* monoclinic Pb₂CdO₂I₂ (space group C2/m): r2SCAN+rVV10 mean interlayer spacing ⟨d⟩ 7.056 angstrom
* SnPtS2Se2 (space group C2/m): HSE06+D3 mean interlayer spacing ⟨d⟩ 5.796 angstrom
* monoclinic Hf₄SSe₆Te (space group Cm): HSE06+D3 mean interlayer spacing ⟨d⟩ 6.421 angstrom
* monoclinic Hf₂Sn₃S₉Se (space group Cm): r2SCAN+D3(BJ) mean interlayer spacing ⟨d⟩ 5.983 angstrom
* ScTaO4 (space group P2/m): r2SCAN+D3(BJ) mean interlayer spacing ⟨d⟩ 4.570 angstrom
* TeSe2 (space group C2): HSE06+D3 mean interlayer spacing ⟨d⟩ 4.008 angstrom
* monoclinic InSb₅Te₉ (space group Cm): HSE06+D3 mean interlayer spacing ⟨d⟩ 10.23 angstrom
* monoclinic ZrSnS₂Se₂ (space group C2/m): HSE06+D3 mean interlayer spacing ⟨d⟩ 6.230 angstrom
* monoclinic CaMnCl₄ (space group P2/m): r2SCAN+rVV10 mean interlayer spacing ⟨d⟩ 5.805 angstrom
* monoclinic AsP (space group P2/m): rVV10 mean interlayer spacing ⟨d⟩ 3.784 angstrom
* Sn2PtS4Se2 (space group Cm): HSE06+D3 mean interlayer spacing ⟨d⟩ 5.988 angstrom
* β-TcCl₃: r2SCAN+D3(BJ) mean interlayer spacing ⟨d⟩ 5.975 angstrom